| compound | space group | functional | remark | formation energy [eV per atom] |
|---|---|---|---|---|
| Hf₂CrAg | #123 | AM05 | doubtful: it includes the strain energy of another functional's geometry | 0.0 |
| CdBeTiSe₄ | #82 | PET-MAD-S 1.6 (machine-learned potential) | - | -0.9 |